{"formula": "V5FeO12", "sg": "No. 1", "xc": "r²SCAN+U", "avg. Bader charge (Fe) [e]": 1.59, "avg. Bader charge (V) [e]": 2.21, "avg. Bader charge (O) [e]": -1.05}
{"formula": "Al7La", "sg": "No. 225", "xc": "DFT (r2SCAN)", "avg. Bader charge (La) [e]": 0.60, "avg. Bader charge (Al) [e]": -0.09}
{"formula": "Zr2BSe", "sg": "No. 166", "xc": "DFT (r2SCAN)", "avg. Bader charge (Zr) [e]": 1.71, "avg. Bader charge (B) [e]": -2.12, "avg. Bader charge (Se) [e]": -1.30}
{"formula": "Ga2MnTa3C2", "sg": "No. 156", "xc": "DFT (r2SCAN)", "avg. Bader charge (Ta) [e]": 1.35, "avg. Bader charge (Mn) [e]": 0.87, "avg. Bader charge (Ga) [e]": -0.58, "avg. Bader charge (C) [e]": -1.88}
{"formula": "Sr2YCu2MnO7", "sg": "Ima2", "xc": "r²SCAN+U", "avg. Bader charge (Sr) [e]": 1.61, "avg. Bader charge (Y) [e]": 2.24, "avg. Bader charge (Cu) [e]": 1.11, "avg. Bader charge (Mn) [e]": 1.67, "avg. Bader charge (O) [e]": -1.33}
{"formula": "Sr3Pt2Ga4", "sg": "C2/m", "xc": "DFT (r2SCAN)", "avg. Bader charge (Sr) [e]": 1.37, "avg. Bader charge (Pt) [e]": -1.52, "avg. Bader charge (Ga) [e]": -0.27}
{"formula": "Pd6LiSi4", "sg": "No. 187", "xc": "DFT (r2SCAN)", "avg. Bader charge (Li) [e]": 0.89, "avg. Bader charge (Pd) [e]": -0.57, "avg. Bader charge (Si) [e]": 0.63}
{"formula": "Ga3Nb2Ta4C3", "sg": "No. 15", "xc": "DFT (r2SCAN)", "avg. Bader charge (Ta) [e]": 1.35, "avg. Bader charge (Nb) [e]": 1.26, "avg. Bader charge (Ga) [e]": -0.68, "avg. Bader charge (C) [e]": -1.96}
{"formula": "SnZn4Ba2Si3", "sg": "No. 99", "xc": "DFT (r2SCAN)", "avg. Bader charge (Ba) [e]": 1.23, "avg. Bader charge (Zn) [e]": 0.06, "avg. Bader charge (Sn) [e]": -0.57, "avg. Bader charge (Si) [e]": -0.71}
{"formula": "Cu2CoGeSe4", "sg": "Pmn21", "xc": "DFT (r2SCAN)", "avg. Bader charge (Cu) [e]": 0.43, "avg. Bader charge (Co) [e]": 0.78, "avg. Bader charge (Ge) [e]": 0.96, "avg. Bader charge (Se) [e]": -0.65}
{"formula": "CuCaSrSe3", "sg": "No. 63", "xc": "r²SCAN+rVV10", "avg. Bader charge (Sr) [e]": 1.52, "avg. Bader charge (Ca) [e]": 1.47, "avg. Bader charge (Cu) [e]": 0.37, "avg. Bader charge (Se) [e]": -1.12}
{"formula": "C5H3Ag2N3O5", "sg": "No. 14", "xc": "r²SCAN+rVV10", "avg. Bader charge (Ag) [e]": 0.70, "avg. Bader charge (C) [e]": 0.80, "avg. Bader charge (O) [e]": -0.83, "avg. Bader charge (N) [e]": -0.55, "avg. Bader charge (H) [e]": 0.14}